{"compound": "adsorbed CH3C(C)NC(CH2)NC(CH2)CH2 splitting into adsorbed CH3C(C)NCCH2 and CH2C(CH2)N on the η2-CuAl(001) slab (Al/Cu-terminated, axes b < c < a)", "method": "rev-vdW-DF2", "stretched C-N bond length in the TS geometry (bond breaking) [angstrom]": 2.21, "magnitude of the imaginary vibrational wavenumber at the saddle point, slab kept rigid [cm^-1]": 217, "net atomic Bader charges summed over the adsorbate in the transition state [e]": -3.63, "E_ZPE(TS) − E_ZPE(IS) [eV]": -0.12}